Calculated properties

The reaction O-H* + PH3 → O-PH2* + H2 on methylated a-SiO$_{2}$ (SiOCH model) with 2.8 Si-CH$_{3}$ and 1.4 OH per nm² (1.45 nm² cell, gas at 10 Pa) was studied in transition-state theory on r²SCAN+rVV10 (remark: this method missed its lab check on sticking probabilities; one patch of a glass that a learned potential made; the slab may have a lower form), where its activation energy for reaction out of the adsorbed state from the Arrhenius equation at 250 °C equals 2.89 eV, its log10 of the attempt frequency for reaction from the adsorbed state in s⁻¹ at 250 °C equals 11.2, its log10 k$_{fwd}$ (k$_{fwd}$ in s⁻¹, adsorbed reactant) at 250 °C equals -16.6, its log10 of the reverse rate constant in s⁻¹ at 250 °C equals -13.5 and its log10 of the reactive sticking coefficient at 250 °C equals -28.2.